H-passivated Si(100)-2×1 with each dimer atom bonded to one H, reaction Ru(C6H6)(chd) → RuC12H14(H)* (in which its Ru-C bond parts, with what it took from the surface in brackets; Ru(C6H6)(chd) = (benzene)(1,3-cyclohexadiene)ruthenium), 1.18 nm² supercell, gas pressure 10 Pa by transition-state theory on r2SCAN+rVV10 (remark: this method missed its lab check on sticking probabilities; a lower path may exist; the product can fall back, so it assumes a further step that takes 1 s; with estimated vibrations) -> log₁₀ of the net reaction rate per surface site (s⁻¹) at 150 °C, side reactions ignored -10.8, log₁₀ of the net reaction rate per surface site (s⁻¹) at 250 °C, side reactions ignored -11.5, log₁₀ of the net reaction rate per surface site (s⁻¹) at 350 °C, side reactions ignored -12.1, log₁₀ of the net reaction rate per surface site (s⁻¹) at 450 °C, side reactions ignored -12.5
aqueous [NiF$_{4}$(H$_{2}$O)$_{2}$]²⁻ ion, six-coordinate octahedral, total spin 1 by B3LYP-D4/C-PCM with 12 explicit outer waters (remark: a species may have a lower form) -> average bond distance r(Ni–F) 2.046 Å, average Ni–O$_{w}$ bond distance 2.129 Å, number of hydrogen bonds donated to outer-sphere water molecules 4, no. of H-bonds accepted from outer H₂O 10
non-crystalline InGaZnO$_{4}$, Ga atom (neighbours O at 1.89, 1.90, 1.95, 2.02 and 2.03 Å; nearest metal Zn at 2.86 Å; 3.19 Å from the defect) at interstitial H (charge +1; as a hydroxyl; nearest metals Ga at 2.6 Å, In at 2.6 Å, Zn at 2.6 Å, Zn at 2.9 Å and Ga at 3.2 Å) by LAK ΔSCF on r2SCAN geometries (remark: not checked against measurements; a learned potential made the glass; includes a lasting rearrangement of the glass; without the cell's charged background, about 0.2 eV higher per unit of positive charge) -> Ga 2p XPS binding energy shift vs. the mean over Ga atoms in the defect-free film -0.07 eV
a-Si$_{3}$N$_{4}$ surface bearing 4.3 NH$_{2}$ groups and 4.3 NH groups per nm², reaction N-H* + MoOF4 → N-MoOF3* + HF at a full inhibitor layer of acetylacetone (enol) (bound by Hacac + NH2* → C5H7O2* + NH3; 3.4 per nm²), 1.16 nm² supercell, gas pressure 10 Pa by transition-state theory on rev-vdW-DF2//r2SCAN+rVV10 (remark: not checked against measurements; from a constrained structure, not a true saddle; its edge-sharing tetrahedra may be unusually reactive; one patch of a glass that a learned potential made; the slab has a lower form; with estimated vibrations) -> log₁₀ of the net reaction rate per surface site (s⁻¹) at 250 °C, side reactions ignored -7.4, log₁₀ of the net reaction rate per surface site (s⁻¹) at 400 °C, side reactions ignored -5.5, log₁₀ of the net reaction rate per surface site (s⁻¹) at 550 °C, side reactions ignored -4.2
gaseous InMe2(CF3)⁺, doublet, cation of: dimethyl(trifluoromethyl)indium by ωB97X-D3(BJ) -> q$_{Hirshfeld}$(In) 0.81 e, Hirshfeld charge on each CH3 ligand 0.00 e, trifluoromethyl group charge (Hirshfeld) 0.18 e, Hirshfeld ρ$_{s}$(In) 0.09, Hirshfeld spin population of each methyl group bound to the central atom 0.02, Hirshfeld spin population on the CF3 ligand 0.87
Mo (110), bare, reaction InMe3 → InMe2* + Me* (InMe3 = trimethylindium) at a full inhibitor layer of butanethiol (bound by BuSH → C4H9S* + ½ H2; 5.9 per nm²), 1.54 nm² periodic slab model by rev-vdW-DF2//r2SCAN+rVV10 (remark: not checked against measurements; the inhibitors move aside, over an unknown barrier) -> ΔE, separated reactants → adsorbed products 1.46 eV
F–Sc pair (neutral atoms, isolated), lowest state found, referenced to the free atoms by scalar-relativistic MP2 (remark: not checked against measurements) -> V(r = 0.4 Å) 864.5 eV, V(r = 0.45 Å) 641.8 eV, V(r = 0.5 Å) 472.4 eV, V(r = 0.6 Å) 253.5 eV, V(r = 0.7 Å) 139.9 eV, V(r = 0.8 Å) 80.45 eV
fluorinated (0001)-oriented alpha-phase Al$_{2}$O$_{3}$, fluorine areal density 15.3×10¹⁴ cm⁻², reaction Al(C2H5)2* + F* → Al vacancy + AlF(C2H5)2(g) at a top Al atom (originally bonded to 3 O and 3 F), in-plane supercell area: 1.37 nm2 by ωB97M-V//r2SCAN+rVV10 (remark: not checked against measurements) -> E$_{des}$ of the etch product 1.96 eV
RuTi (Pm$\bar{3}$m), W diffusing by the vacancy mechanism, Ti-site substitutional–vacancy pair, vacancy also on the Ti site by PBEsol on r2SCAN geometries (remark: the same calculation in r2SCAN missed its lab check) -> E$_{a}$ for diffusion at constant c$_{v}$ 3.55 eV
zeta-niobium(V) oxide, point defect Ru$_{i}$ by HSE (remark: a lower state may be missing; this method missed its lab check on levels) -> spectral width of the emission at T = 300 K (e⁻ capture, initial q = +4) 0.62 eV
ZB gallium arsenide, Cu$_{Ga}$–V$_{As}$ center, lowest formation energy configuration for each q by DD-r2SCAN -> Ω$_{rel}$ for q = -1 with E$_{F}$ at the valence-band maximum -14.8 Å³, defect relaxation volume in charge state -1 at E$_{F}$ = E$_{CBM}$ -33.0 Å³, minimum dE_f/dε over defect orientations for biaxial tensile strain in the (001) plane, q = -1, E$_{F}$ at the VBM 49 meV/%, max. slope of formation energy vs. (001) biaxial tensile strain across orientational variants of the defect, q = -1, E$_{F}$ = VBM 139 meV/%, strain derivative of the defect formation energy for uniaxial stress along [110] (tensile strain positive), charge state -1, E$_{F}$ at the VBM, minimum over defect orientations 12 meV/%, maximum strain derivative of the defect formation energy over orientations, uniaxial tension along [110], charge state -1, Fermi level at the VBM 113 meV/%
polar orthorhombic (Pca21) HfO2 with Ba on 3.12% of the cation sites and compensating vacancies on 1.56% of the O sites, (111) film at +2% biaxial strain, one quasi-random Hf31BaO63 cell, uniform polarization reversal with the polar and spacer layers swapping roles by HSE06 on r2SCAN+rVV10 geometries (remark: not checked against measurements; may be too low, as this method's own top may lie elsewhere) -> ΔE$_{sw}$ (switching barrier) 35.5 meV per formula unit
amorphous indium-gallium oxide (3:1 In:Ga), In atom (bonded to 7 O; 3.97 Å from the defect) at an O vacancy holding one H (charge +1; as H on metal; the missing O was bonded to 2 In and 1 Ga; nearest metals Ga at 1.8 Å, In at 2.6 Å, In at 2.6 Å, Ga at 2.9 Å and In at 3.6 Å) by LAK on r2SCAN geometries (remark: such values missed their lab check, which had only other elements; a learned potential made the glass) -> C_Q (e²qQ/h) of ¹¹⁵In -118 MHz
reaction Co(iPr-amd)2* → Co(iPr-amd)* + iPr-amd* on Al/Co-terminated CoAl(110), iPr-amd: N,N'-diisopropylacetamidinate by harmonic transition-state theory on rev-vdW-DF2 (remark: this method missed its lab check on barriers; the program warned about an electronic state; the saddle has no imaginary mode on a rigid slab; DFT didn't follow the whole path) -> log₁₀ of the forward rate constant k$_{f}$ (s⁻¹) at 200 °C 4.1, log₁₀ of the forward rate constant k$_{f}$ (s⁻¹) at 300 °C 5.2, log₁₀ of the forward rate constant k$_{f}$ (s⁻¹) at 400 °C 5.9, 300 °C reverse rate constant per site at unit coverages, log10(k/s⁻¹) -5.0
PtF$_{5}$* → PtF$_{4}$* + F* step on the Si-terminated PtSi(011) slab (axes b < a < c) by RPBE//rev-vdW-DF2 (remark: this method puts whole depositions too far uphill) -> reaction energy at infinite separation of the adsorbed species -3.06 eV
Mo(CO)6 on amorphous SiO2 (4.1 F per nm²), coverage 0.69 per nm², intact by ωB97M-V//r2SCAN+rVV10 (remark: not checked against measurements; one small patch, and a learned potential made the glass; the surface is metastable, as it has a lower form) -> adsorption energy E$_{ads}$ (negative = exothermic) -0.68 eV